Computed values

Formula  Space group  Case  Theory  Remark  (σ/τ)/(σ/τ)_bulk at equal constant τ
cubic scandium trialuminide (Al$_{3}$Sc)  #221  isolated 0.94 nm thick (111) slab, number of atomic layers: 4, T: 300 K, transport axis: [1$\bar{2}$1]  DFT-r2SCAN  not checked against measurements  0.370